{"formula": "LuMoO4Br", "sg": "P-1", "case": "-0.8% uniaxial strain along [001]", "xc": "hybrid DFT (HSE06)", "remark": "without LO-TO splitting", "top zone-centre optical mode [cm⁻¹]": 991}
{"formula": "SnSiO4", "sg": "C2221", "xc": "SevenNet-0+D3(BJ) (machine-learned potential)", "remark": "without LO-TO splitting", "top zone-centre optical mode [cm⁻¹]": 990}
{"formula": "CaCdPH", "sg": "P63mc", "xc": "DFT (r2SCAN)", "remark": "without LO-TO splitting", "top zone-centre optical mode [cm⁻¹]": 1356}
{"formula": "BaCu2As2", "sg": "P4/mmm", "case": "on the lattice of BaPd2As2", "xc": "PET-MAD-S 1.6 (machine-learned potential)", "remark": "without LO-TO splitting", "top zone-centre optical mode [cm⁻¹]": 179}
{"formula": "gold copper indium oxide (AuCuIn2O4)", "sg": "P-6m2", "case": "external pressure of 4 GPa", "xc": "PET-OMAD-S (machine-learned potential)", "remark": "without LO-TO splitting", "top zone-centre optical mode [cm⁻¹]": 712}
{"formula": "Cd3Zn2Se3STe", "sg": "Cm", "case": "+2% uniaxial strain along [010], other dimensions held", "xc": "hybrid DFT (HSE06)", "remark": "without LO-TO splitting", "top zone-centre optical mode [cm⁻¹]": 289}
{"formula": "magnesium zinc mercury sulfide (MgZnHg2S4)", "sg": "I-42m", "xc": "PET-OMAD-S (machine-learned potential)", "remark": "without LO-TO splitting", "top zone-centre optical mode [cm⁻¹]": 334}
{"formula": "magnesium nickel oxide (MgNiO2)", "sg": "P4/mmm", "xc": "MACE-MPA-0 (machine-learned potential)", "remark": "without LO-TO splitting", "top zone-centre optical mode [cm⁻¹]": 440}